crystal & functional & remark & energy barrier for migration along [001] of the pair formed by Ni on a Cu site and a Cu vacancy [eV] \\
\hline
nickel grain-boundary diffusion along the CSL Σ5 (210)[001] symmetric tilt boundary in face-centred cubic copper & DFT (PBEsol) & the same calculation in r2SCAN missed its lab check; may depend on the cell's width & 0.47 \\